formula & space group & case & functional & remark & result & experiment \\
\hline
InAl$_{4}$Sb$_{5}$(100) surface & #119 & d$_{slab}$ = 6.6 Å & r²SCAN & - & computed band gap 0.2 eV & - \\
FeTaNbO$_{6}$ & #8 & - & PBEsol+DMFT & - & largest persistent d-electron local moment in the paramagnet 3.869 μB; max. d-shell μ$_{inst}$ 3.889 μB & - \\
calcium molybdate (CaMoO$_{4}$) & #125 & - & SCAN+rVV10 & - & electron effective mass 1.65 m₀ & - \\
spinel magnesium gallate & #227 & - & SevenNet-l3i5 (machine-learned potential) & - & compression modulus 161 GPa & bulk modulus 192 GPa (spinel, derived from measured elastic constants) \\
MgLaY & #107 & Cd$_{Mg}$, 1-in-9 replacement & r2SCAN-L & doubtful: it includes the strain energy of another functional's geometry & substitutional energy -0.4 eV & - \\
Mg3Y2Co2 & Cmmm & (100) surface, 5.6 Å film & PBEsol & - & γ$_{surf}$ 1.2 J/m^2 & - \\
Mg$_{5}$CuNi$_{2}$O$_{8}$ & #123 & neutral V$_{O}$ (next to 2 Cu and 4 Mg), 32-atom simulation cell & r²SCAN & - & average DOS within approximately ±0.4 eV of the Fermi level 0.098 states/eV per atom; degree of spin polarisation around E$_{F}$ -10.79 %; total spin magnetic moment of the cell 7.565 μB; maximum spin magnetic moment on a single atom 1.662 μB & - \\
Li$_{4}$OsH$_{6}$ & #167 & neutral Os$_{Li}$ (6-fold site), 44-atom simulation cell, with respect to the elemental phases & vdW-DF2 & doubtful: it includes the strain energy of another functional's geometry & E$_{f}$ 4.9 eV & - \\
Cd5HgS3Se3 & P3m1 & neutral Cd-on-Hg antisite, 48-atom cell, from the pure elements & vdW-DF-cx & doubtful: it includes the strain energy of another functional's geometry & E$_{f}$ -0.8 eV & - \\
Cs$_{2}$RbIn$_{9}$ & #119 & - & PBEsol & - & heat of formation -0.2 eV atom⁻¹ & - \\
Sr$_{4}$HgPb$_{2}$(0001) surface & #166 & d$_{slab}$ = 9.2 Å & PET-MAD-S 1.6 (machine-learned potential) & - & γ$_{surf}$ 0.4 J/m^2 & - \\
SrFeB & P4/nmm & (100) surface, 7.4 Å film & HSEsol & doubtful: it includes the strain energy of another functional's geometry & γ$_{surf}$ 1.3 J/m^2 & - \\